DFT results

r2SCAN gives a neutral Ag monovacancy (4-fold site) in Ag5InF8 (I-4) (28-atom supercell, elemental reference states) (remark: doubtful) a defect formation energy of 1.09 eV. r2SCAN+rVV10 gives the Pb3SSe2(010) surface (C2/c) (12.8-Å-thick slab) a valence band maximum below the vacuum level of 4.71 eV.